Calculated properties

When a surface O atom (bonded to Si, and to Si of the adsorbate; accepting an H bond from O; 0.2 Å below the adsorbate-free surface's top heavy atom) beside the adsorbed product of the step O-H* + SiMe3(NMe2) → O-SiMe3* + HNMe2 on α-quartz SiO2(10-10) with 7.6 vicinal silanols per nm² (coverage 0.76 per nm²) is calculated with PBEsol ΔSCF on r2SCAN+rVV10 geometries (remark: its lab check passed, but had no case like this; the product may have lower forms), the core-level O 1s binding energy (from the vacuum level of the adsorbate-free surface, calibrated to one measured line) is 537.79 eV and the core-level O 1s binding-energy shift (relative to the substrate's own line) is -0.29 eV.